| Compound | Symmetry | Method | Remark | Result | experiment |
|---|---|---|---|---|---|
| YCu | Pm-3m | DFT-r2SCAN | - | calculated VBM–CBM gap 0.00 eV | band gap = 0 eV (B2 (CsCl type), a metal, no gap) |
| orthorhombic Mo5Ta3 | Fmmm | EAM (force field) | without LO-TO splitting | top zone-centre optical mode 265 1/cm | - |